DFT results

Calculations on HgAu (R-3m, #166) with DFT (r2SCAN) yield a magnetic moment of 0.00 μB/atom.
Calculations on the (101) surface plane of TiMg<sub>4</sub>N<sub>4</sub> (Cmcm, #63) with DFT (r2SCAN) yield an E<sub>surf</sub> of 1.68 J m⁻².
With r2SCANh, we obtain for PbBeMg<sub>15</sub>Si<sub>15</sub>As<sub>24</sub>P<sub>8</sub> (P1, #1) a formation energy from the elements of -0.43 eV/atom.
With DFT (r2SCAN), we obtain for Fe<sub>5</sub>Te<sub>4</sub> (P4mm, #99) a modulus of rigidity of 24 GPa and an elastic modulus (E) of 59 GPa.